rock-salt PaC
functional: the bands' velocities (r²SCAN, with PBEsol's spin-orbit correction)
bare plasma frequency from the r2SCAN functional, after any correction for spin-orbit effects: 5.43 eV

Cd2HgSeS2 (No. 36)
functional: r²SCAN+rVV10
κ_ph,a (300 K, r2SCAN BTE): 0.85 W/m·K
b-axis lattice thermal conductivity at 300 K from the Boltzmann transport equation with r2SCAN: 0.95 W/m·K
lattice thermal conductivity along the c axis at 300 K (BTE, r2SCAN): 1.15 W/m·K
MFP below which phonons contribute 50% of κ_lat at 300 K (r²SCAN, BTE): 9.0 nm
r2SCAN-BTE orientationally averaged lattice thermal conductivity at 300 K in the isotopically pure limit: 0.99 W/m·K
four-phonon scattering fraction for heat-carrying modes at 300 K from the Boltzmann transport equation with r2SCAN: 33.2 %

AgAsO2 (No. 5)
functional: HSE06 with spin-orbit coupling where it matters, averaged at 300 K, over all directions
direction-averaged hole mass from HSE06: 1.73 m_e

Sr2Pt2In (C2/c)
functional: DFT-r2SCAN
total magnetic moment per atom: 0.00 μ_B/atom

Zr4Cu2In5 (I4/mmm)
functional: DFT-r2SCAN
ρ: 7.93 g/cm3
energy above the convex hull of competing phases: 128 meV atom⁻¹
E_coh: 4.11 eV per atom
total density of states (TDOS) at E_F: 0.60 per eV per atom

TaLa4N5 (No. 87)
functional: DFT-r2SCAN
B_0: 144 GPa

SmCsO2 (No. 194)
functional: DFT-r2SCAN
ρ: 6.70 g/cm3
energy above the convex hull of competing phases: -58 meV atom⁻¹

Nb6Si5 (No. 72), (011) face
functional: DFT-r2SCAN
γ_surf: 2.07 J/m^2

Ga6CoDy2 (No. 225)
functional: r²SCAN, with independent particles
thin-film extinction coefficient (k) at λ = 193 nm: 2.61
n (film, λ = 193 nm): 1.20

Al2PrSi2 (No. 164), (0001) face
functional: DFT-r2SCAN
work function Φ: 4.34 eV

NbCaN2 (No. 166)
functional: Meep, on r²SCAN
image contrast of the mask's dense lines: 99.6 %
mask-induced best-focus difference between two pitches: 11.2 nm

CdAl4As4S (Imm2), temperature: 300
functional: Boltzmann equation in r²SCAN
average lattice thermal conductivity at 300 K (r2SCAN): 14.62 W/m·K
lowest principal lattice thermal conductivity at 300 K from the phonon Boltzmann equation with r2SCAN force constants: 9.88 W/m·K
max-to-min anisotropy ratio of the phonon thermal conductivity at 300 K from r²SCAN BTE calculations: 2.02
mean fractional phonon linewidth at T = 300 K from r²SCAN Boltzmann transport calculations: 0.56 %
Wigner coherence term as a fraction of the total lattice thermal conductivity at 300 K (r2SCAN, Boltzmann transport): 0.58 %

HgAc2O2 (No. 139)
functional: DFT-r2SCAN
ρ: 9.15 g/cm3
energy above the convex hull of competing phases: -29 meV atom⁻¹
E_coh: 5.26 eV per atom
total density of states (TDOS) at E_F: 0.47 per eV per atom

In4Sb3Se (No. 121), (101) face
functional: r²SCAN+rVV10
work function Φ: 4.27 eV

alpha-KNO3 (Pnma)
functional: HSE06+D3
calculated min. direct gap: 5.10 eV
ρ: 2.17 g/cm3
energy above the convex hull of competing phases: -140 meV atom⁻¹
expt.: density = 2.109 g/cm³ (specific gravity)

SnIn3I5 (No. 19), (001) face
functional: r²SCAN+rVV10
γ_surf: 0.22 J/m^2